* 3C-SiC (F-43m), pressurized to 2 GPa: PBEsol+D3(BJ) low-frequency dielectric constant 10.3; vs measured: SiC (β, F-43m) at ambient pressure: static permittivity 9.72 (300 K)
* trigonal ordered ZnS0.5Se0.5 (P3m1), -3% equibiaxial strain in (0001): DFT (PBE) low-frequency dielectric constant 9.5